DFT results

ordered K0.5Na1.5Se (space group C2/m)
functional: PBE+D3
remark: doubtful
hole mass (harmonic mean over directions): 1.702 m_e

MnNiAs2O6 (space group R3m)
functional: WC
remark: doubtful
hole mass (harmonic mean over directions): 0.591 m_e

HfZrI8 (space group P2)
functional: GGA-PBE
hole mass (harmonic mean over directions): 0.665 m_e

In2AlGaP3As (space group Amm2)
functional: LDA
hole mass (harmonic mean over directions): 0.161 m_e

MgZnGeO4 (space group Imma)
functional: GGA-PBEsol
remark: doubtful
hole mass (harmonic mean over directions): 1.359 m_e

Zr2GeSi3N8 (space group Pm)
functional: GGA-PBE
remark: doubtful
hole mass (harmonic mean over directions): 1.695 m_e

ordered W0.5Mo0.5Se2 (space group Pmma), 2D slab, layer number N = 1
functional: GLLB-SC
hole mass (harmonic mean over directions): 0.538 m_e

In2SeS (space group R3m), sheet, 2 layers
functional: r2SCAN+D3(BJ)
remark: doubtful
hole mass (harmonic mean over directions): 2.961 m_e

In2TeSe (space group Cm), sheet, 2 layers
functional: r2SCAN+rVV10
hole mass (harmonic mean over directions): 2.314 m_e

LiGaO2 (space group Pna2_1)
functional: r²SCAN
hole mass (harmonic mean over directions): 1.155 m_e

WMoS2Se2 (space group Cm)
functional: GLLB-SC
hole mass (harmonic mean over directions): 0.803 m_e

Y2Sc3InN6 (space group C2/m)
functional: vdW-DF-C09
hole mass (harmonic mean over directions): 0.570 m_e

SnSi3CGe3 (space group Cm)
functional: vdW-DF
hole mass (harmonic mean over directions): 0.196 m_e

Zr3SiGe2N8 (space group C2)
functional: GGA-PBE
hole mass (harmonic mean over directions): 0.878 m_e

Ge3SnSi2N8 (space group Pm)
functional: GGA-PBE
hole mass (harmonic mean over directions): 1.597 m_e
energy of mixing from Ge3Si3N8 and Ge3Sn3N8 in the Pm structure: 30.18 meV/atom

Sb2S3 (space group Pnma), 2D slab, 2-layer-thick film
functional: PBE+D3(BJ)
hole mass (harmonic mean over directions): 0.828 m_e

La4AgAuCu2Se8 (space group P2)
functional: GGA-PBEsol
hole mass (harmonic mean over directions): 0.848 m_e

β-InSe, 2D slab, 2-layer-thick film
functional: PBE+D3(BJ)
hole mass (harmonic mean over directions): 2.364 m_e

spinel Hf3N4
functional: BLYP
hole mass (harmonic mean over directions): 0.656 m_e

LaYI6 (space group R3)
functional: PBE+D3(BJ)
hole mass (harmonic mean over directions): 0.765 m_e
shear modulus (Hill average): 5.55 GPa
Young's modulus (Hill average): 14.14 GPa
highest zone-centre vibration of the computed cell: 172.5 cm⁻¹
energy of mixing from YI3 and LaI3 in the R-3 structure: 0.575 meV/atom
Poisson's ratio (Hill average): 0.274

Sc4In2AlGaN8 (space group Fmm2)
functional: rev-vdW-DF2
remark: doubtful
hole mass (harmonic mean over directions): 0.587 m_e

ordered WS0.5Se1.5 (space group C2/m)
functional: LDA
hole mass (harmonic mean over directions): 0.855 m_e

ordered In0.6Ga0.4P (space group I-4m2)
functional: GGA-PBE
hole mass (harmonic mean over directions): 0.142 m_e
shear modulus (Hill average): 37.18 GPa
Young's modulus (Hill average): 93.82 GPa
elastic constant C11: 121.6 GPa
elastic constant C12: 25.05 GPa

Al4In2PAs5 (space group Pm)
functional: r²SCAN
hole mass (harmonic mean over directions): 0.249 m_e
energy of mixing from In6PAs5 and Al6PAs5 in the Pm structure: 14.35 meV/atom

La2ScInO6 (space group P2_1/c)
functional: GGA-PBE
hole mass (harmonic mean over directions): 1.281 m_e

GaAl3Sb2As2 (space group Amm2)
functional: GGA-PBEsol
hole mass (harmonic mean over directions): 0.128 m_e
shear modulus (Hill average): 33.74 GPa
Young's modulus (Hill average): 85.46 GPa
highest zone-centre vibration of the computed cell: 350.5 cm⁻¹
energy of mixing from GaAl3As4 and GaAl3Sb4 in the Amm2 structure: 32.88 meV/atom
Poisson's ratio (Hill average): 0.267

CdI2-type HfSe2, 2D slab, layer number N = 1
functional: GGA-PBEsol
hole mass (harmonic mean over directions): 0.170 m_e

ordered Mg0.2Cd0.8Se (space group R3m)
functional: PBEsol+D3
hole mass (harmonic mean over directions): 0.219 m_e

Sn4Ge2HfSiO16 (space group Fmmm)
functional: GGA-PBE
hole mass (harmonic mean over directions): 1.941 m_e
energy of mixing from Sn2GeSiO8 and Sn2GeHfO8 in the Pmmm structure: -25.24 meV/atom

ordered GaTe0.5Se0.5 (space group P6_3mc)
functional: r2SCAN+D3(BJ)
hole mass (harmonic mean over directions): 0.268 m_e

LiInAg6O4 (space group R-3m)
functional: r²SCAN
hole mass (harmonic mean over directions): 0.753 m_e
elastic constant C11: 79.30 GPa
elastic constant C12: 78.91 GPa
elastic constant C13: 66.56 GPa
elastic constant C33: 66.59 GPa
elastic constant C44: 3.67 GPa

alpha-PtO2 (space group P-3m1), 2D slab, layer number N = 1
functional: rev-vdW-DF2
remark: doubtful
hole mass (harmonic mean over directions): 2.999 m_e